DFT results

According to r2SCAN, a neutral vacancy on the Nb sublattice in monoclinic Nb12O29 (4i site at (0.07, 0, 0.6), Nb-rich conditions) has a formation energy E_f of 3.4 eV. At the r2SCAN level, a neutral vacancy on the vanadium sublattice in intermetallic VRh (Cmmm, No. 65) (V-rich growth conditions) shows a formation energy E_f of 2.1 eV. According to r2SCAN+rVV10, a neutral vacancy on the Te sublattice in indium(II) telluride (Fm-3m, No. 225) (Te-rich growth conditions) has a formation energy E_f of 1.4 eV. According to r2SCAN, a neutral vacancy on the O sublattice in strontium tungsten oxide Sr2WO5 (Pnma, No. 62) (Wyckoff position 4a at (0, 0, 0), O-rich limit) (remark: Another defect let the crystal relax to a form that is 2 meV per atom lower, so the crystal is unstable at 0 K, and these numbers are for the undistorted form) has a formation energy E_f of 5.5 eV. According to r2SCAN+rVV10, a neutral S vacancy in 3R-WS2 (R3m) (site 3a at 0 0 0.25, S-rich) has a formation energy E_f of 3.2 eV. At the r2SCAN level, a neutral vacancy on the vanadium sublattice in D022 vanadium trialuminide (V-rich growth conditions) shows a formation energy E_f of 2.2 eV. At the r2SCAN level, a neutral vacancy on the O sublattice in monoclinic BIT (Wyckoff position 2a at (0.08, 0.01, 0.32), O-rich limit) shows a formation energy E_f of 3.9 eV. According to r2SCAN, a neutral vacancy on the O sublattice in magnesium disulfate (P-1, No. 2) (2i site at (0.16, 0.32, 0.6), O-rich conditions) has a formation energy E_f of 2.6 eV.